Computed values

r2SCAN molecular dynamics run on SiC (P63mc), recoiling Si atom, 4H polytype, on one of the polytype's inequivalent sites, bonded to 4 C, 192-atom cell at 0 K, kicked along [0 1 -1 0.21], 68° from pointing at a bonded neighbour, on a line that passes 1.7 Å from the Si atom 2.6 Å ahead (remark: not checked against measurements) finished: displacement threshold energy E_d for creating a stable defect of any kind = 23.7 eV, displacement threshold energy E_d for creating a Frenkel pair of any atom = 23.7 eV
r2SCAN molecular dynamics run on SiGe (F-43m), recoiling Si atom, bonded to 4 Ge, 144-atom cell at 0 K, kicked along [-1 1 0.2], 43° from pointing at a bonded neighbour, on a line that passes 0.5 Å from the Si atom 3.9 Å ahead (remark: not checked against measurements) finished: displacement threshold energy E_d for creating a stable defect of any kind = 11.4 eV, displacement threshold energy E_d for creating a Frenkel pair of any atom = 11.4 eV
r2SCAN molecular dynamics run on Si (Fd-3m), Si primary knock-on atom (PKA), 4 Si nearest neighbours, 144-atom supercell at 0 K, initial velocity ~3° from [210] and 38° from the vector to one of those neighbours, aimed to miss the Si atom 3.6 Å ahead by 1.4 Å (remark: not checked against measurements; may be too low, as the damage wasn't relaxed) finished: displacement threshold energy E_d for creating a stable defect of any kind = 16.4 eV, displacement threshold energy E_d for creating a Frenkel pair of any atom = 16.4 eV
r2SCAN molecular dynamics run on HfO2, O primary knock-on atom (PKA), monoclinic baddeleyite structure, axes a < b < c, β = 99°, bonded to 4 Hf, 192-atom cell at 0 K, kicked about 3° off the line of one of its bonds, towards that neighbour, 3° from pointing at a bonded neighbour, 53° from the c axis, on a line that passes 0.1 Å from the Hf atom 2.1 Å ahead (remark: this method missed its lab check in oxides; the pseudopotentials are a few % off in the closest collision) finished: displacement threshold energy E_d for creating a stable defect of any kind = 34.2 eV, displacement threshold energy E_d for creating a Frenkel pair of any atom = 34.2 eV